The V(C)-V(C) associate in 4H-silicon carbide (P63mc) (kk configuration on the C sublattice in 4H, -1 charge state, total spin 1/2, near-C1 symmetry) was studied in hybrid DFT (HSE06), where its total spin-up minus spin-down population of the C atoms equals 0.25 electrons and its total spin-up minus spin-down population of the Si atoms equals 0.75 electrons.

Within RPBE//r2SCAN+rVV10, the etch step (*Si)2(*SiH)SiH + H2(g) → (*Si)(*SiH)SiH2 + *SiH (H2 breaking the Si-Si back bond) on Si(100) 2×1 with both atoms of every dimer bearing one H (cell area 1.18 nm²) (remark: not checked against measurements) is found to have an adsorption energy of the reactant in the initial state, negative when bound of 0.07 eV and an energy of the product relative to the separated reactants of 0.80 eV.

A free-standing (111) nanofilm (thickness 1.12 nm) of cubic CoSi2 (cobalt disilicide) (Fm-3m) (11-layer slab, Si-terminated on both sides, outermost Si–Si interlayer spacing 1.53 Å before relaxation) was studied in RPBE on rescaled r2SCAN geometries (remark: not checked against measurements), where its excess energy with respect to bulk at 0 K with diamond-cubic silicon as the reference for surplus atoms equals 0.240 eV/atom and its excess energy normalized by nominal surface area (T = 0 K, extra atoms referred to diamond-phase Si) equals 1.68 J m-2.

K2Hg7 (P-3m1) (r2SCAN structure) was studied in r2SCAN + SOC + Boltzmann transport with a constant mean free path (remark: the same calculation in r2SCAN missed its lab check), where its ordinary Hall effect (OHE) coefficient in a weak a-axis magnetic field at 295 K (negative for electrons) equals -2.13 ×10⁻¹⁰ m³/C, its ordinary part of the weak-field Hall coefficient at 295 K for H//c (RH < 0 if electron-like) equals 2.95 ×10⁻¹⁰ m³/C and its low-field ordinary Hall constant at 295 K, averaged over field directions (positive if hole-like) equals -0.441 ×10⁻¹⁰ m³/C.

Within LAK ΔSCF on r2SCAN geometries, an O atom (neighbours Ga at 1.87 Å (which has 5 O), In at 2.06 Å (6 O), In at 2.10 Å (5 O)) in amorphous In-Ga-Zn oxide (In:Ga:Zn = 2:1:1) (defect-free, quenched sample 3) (remark: not checked against measurements; a learned potential made the glass) is found to have an O 1s chemical shift in binding energy, referenced to the average of all O sites in the defect-free film of -0.09 eV.

the reaction MoCl4* + B* → MoCl3* + BCl* on Mo(110) was studied in optB88-vdW//rev-vdW-DF2 (remark: the same calculation in rev-vdW-DF2 missed its lab check; further bonds break past the saddle), where its energy barrier measured from the isolated adsorbed reactants equals 1.01 eV.

Within r2SCAN+rVV10, perovskite (SrTiO3)_4 containing 1 substitutional Ba at Sr positions ((001) film at -2% biaxial strain, space group Cmm2) (remark: not checked against measurements; for one orientation of the dopants; its symmetry isn't settled) is found to have a mean bond distance around Ba of 2.776 angstrom, a shortest bond distance involving barium of 2.721 angstrom, an effective co-ordination number of barium of 11.8, a largest barium shift from the ideal position of 0.09 angstrom, a mean bond distance around Sr of 2.741 angstrom and a shortest bond distance involving strontium of 2.654 angstrom.

HfCl4 adsorbed on a full inhibitor layer of methanesulfonic acid (bound by MeSO3H + OH* → CH3SO3* + H2O; 4.2 per nm²), less one molecule per cell, on amorphous HfO2 with 6.7 OH per nm² (1.19 nm² cell, gas at 10 Pa) was studied in transition-state theory on r2SCAN+rVV10 (remark: not checked against measurements; one patch of a glass that a learned potential made; the reference layer relaxed to a lower form; with estimated vibrations), where its lg θeq for molecular adsorption at 250 °C, with no reactions considered equals -1.8.